formula, case, theory, nearest-neighbor Fe-N distance (charge state +2) [Å], nearest-neighbor Fe-N distance (charge state +1) [Å], nearest-neighbor Fe-N distance (charge state -1) [Å], nearest-neighbor Fe-N distance (charge state -3) [Å]
alpha-Si3N4, Fe in an interstitial position (Fe_i), DD-RSH-CAM, 2.26, 2.33, 2.34, 2.18